Simulation summary

rev-vdW-DF2//r²SCAN+rVV10 gives a neutral Mg atom on Ga's site in adsorbate-free GaAs(001)-β2(2×4) (2.55 nm² cell) (remark: r2SCAN+rVV10 missed its lab check; a carrier lies partly on the slab's underside; may include the trapping of the dopant's carrier) a segregation energy from the sixth atomic layer to the second atomic layer (a fourfold site) (negative if favourable) of 0.08 eV, a segregation energy from the sixth atomic layer to the second atomic layer (a threefold site) (negative if favourable) of -0.06 eV and a segregation energy from the sixth atomic layer to the fourth atomic layer (negative if favourable) of -0.09 eV.